* WRu$_3$Ge$_4$ [R3]: r2SCAN meta-GGA lowest zone-center optical phonon frequency (negative if imaginary) 99.24 cm⁻¹
* KCaBiI$_6$ [P312], -0.8% (0001) biaxial strain: r2SCAN meta-GGA average volume per atom 46.6 Å³ per atom
* Ta$_4$Nb$_4$MnFe [Cmmm], +2.4% strain along [010], no Poisson relaxation: GGA-PBEsol (remark: without LO-TO splitting) maximum zone-center phonon frequency (no LO-TO splitting) 251 cm⁻¹
* La$_3$YO [Pm$\bar{3}$m]: WC average volume per atom 26.5 Å³ per atom
* NbW$_5$Ta$_2$ [I4/mmm], in the NbW$_5$Mo$_2$ lattice: r²SCAN+SOC near-Fermi-level density of states (DOS, window half-width ≈ 0.2 eV) 0.431 states/eV per atom
* Y$_3$Ag [P4/mmm]: MS-B86bl near-Fermi-level density of states (DOS, window half-width ≈ 0.4 eV) 1.404 states/eV per atom
* Nb$_4$CN [P$\bar{3}$m1]: r²SCAN+SOC near-Fermi-level density of states (DOS, window half-width ≈ 0.2 eV) 0.401 states/eV per atom
* SrCdC$_2$N$_4$ [P2/m]: r2SCAN meta-GGA isotropic average of the lattice thermal conductivity tensor at 300 K 2.987 W/m-K, average lattice thermal conductivity of the isotopically pure crystal at 300 K 2.992 W/m-K
* La$_6$Zn$_4$AlSi [I4/mmm]: HSE06 hybrid DFT (remark: doubtful: it includes the strain energy of another functional's geometry) enthalpy of formation -0.39 eV/atom
* ordered Mg$_{0.25}$Zn$_{0.75}$Se [P$\bar{4}$m2]: AM05 (remark: doubtful: it includes the strain energy of another functional's geometry) enthalpy of formation -0.79 eV/atom
* Mg$_3$Cd$_2$HgS$_6$ [P3m1]: GGA-PBEsol calculated minimum direct energy gap 1.064 eV
* Mg$_3$PdZn$_2$ [P4/mmm]: vdW-DF3-opt2 (remark: doubtful: it includes the strain energy of another functional's geometry) enthalpy of formation -0.32 eV/atom
* ordered SrZn$_2$In$_{0.5}$Ga$_{0.5}$Ge [Amm2], in the Sr$_2$Zn$_4$AlGaGe$_2$ lattice: GGA-PBEsol near-Fermi-level density of states (DOS, window half-width ≈ 0.2 eV) 0.238 states/eV per atom
* Fr$_4$ZnSb$_2$ [R$\bar{3}$m]: r²SCAN+D3(BJ) average volume per atom 54.3 Å³ per atom
* La$_3$N$_2$ [R$\bar{3}$m]: rVV10 (remark: without LO-TO splitting) maximum zone-center phonon frequency (no LO-TO splitting) 309 cm⁻¹
* Ca$_2$La$_4$Hf$_2$ON [I4/mmm]: GGA-PBEsol calculated bandgap energy 0.00 eV